DFT results

PBE run on NaLiI6O16 (P-4), at 2.5 GPa finished: atomic volume = 15 Å3/atom
PBE run on trigonal MgZnO2 (#156), (0001)-plane biaxial strain: +1.5% finished: atomic volume = 13 Å3/atom